First-principles data

Formula, Case, Theory, Remark, "Core-level Si 2p3/2 binding-energy shift (relative to Si bonded to H and 3 C in gaseous SiHMe3, after adding the adsorbate-free surface's work function) [eV]", "Initial-state part of the Si 2p3/2 shift (relative to Si bonded to H and 3 C in gaseous SiHMe3, after adding the adsorbate-free surface's work function) [eV]", "Final-state (screening) part of the Si 2p3/2 shift (relative to Si bonded to H and 3 C in gaseous SiHMe3, after adding the adsorbate-free surface's work function) [eV]"
clean Ru(0001), "Si atom (bonded to H and 3 C) of intact adsorbed SiHMe3, coverage 0.99 per nm²", r²SCAN ΔSCF on r²SCAN+rVV10 geometries, "not checked against measurements; at best metastable, as a reacted form is lower", -0.77, 0.98, -1.75